| formula | space group | system | theory | remark | substitution energy [eV] |
|---|---|---|---|---|---|
| OScZr₃ | Pm3̄m, #221 | Bi_Sc center, sublattice concentration 1/8 | PET-MAD-S 1.6 (machine-learned potential) | - | -0.70 |
| InAl7N8 | Pm | C substituting for N (site 2 of 8), 1 in 16 | DFT (r2SCAN) | - | 4.61 |
| Au₂Ge₄Rh₂Sr₃ | C2/m, #12 | Co_Rh center, sublattice concentration 1/6 | DFT (PBEsol) | - | 1.08 |
| B₄NP₂As | Cm | substitutional Zn impurity at the B site (next to 3 As and 1 P), 1 of 16 replaced | r2SCAN+SOC | - | 2.39 |
| chalcopyrite As₂CdSn | - | Mo_Sn center, sublattice concentration 1/8 | DFT (PBEsol) | - | 1.93 |
| LaNbOP | P4/nmm, #129 | N_O center, sublattice concentration 1/8 | SevenNet-l3i5 (machine-learned potential) | - | 3.28 |
| delafossite PdCoO2 | R-3m | Rh substituting for Pd, 1 in 7 | r2SCAN+SOC | - | 0.18 |
| Cd3HgZn2Te6 | Pm | Cl substituting for Te (next to 1 Cd and 3 Zn), 1 in 12 | hybrid DFT (HSE06) | doubtful: it includes the strain energy of another functional's geometry | 0.93 |
| Ag₂Ti | P6/mmm, #191 | Cd_Ag center, sublattice concentration 1/18 | DFT (r2SCAN) | - | -0.30 |
| In6Al2P5Sb3 | Pm | Ga substituting for In (site 5 of 6), 1 in 12 | DFT (PBEsol) | - | 0.00 |
| AuBiOSe | P2₁, #4 | N_O center (site 1 of 2), sublattice concentration 1/8 | hybrid DFT (HSE06) | doubtful: it includes the strain energy of another functional's geometry | 3.78 |
| Mg2LaPt2 | I4/mmm | Au substituting for Pt, 1 in 10 | hybrid DFT (HSE06) | - | 0.84 |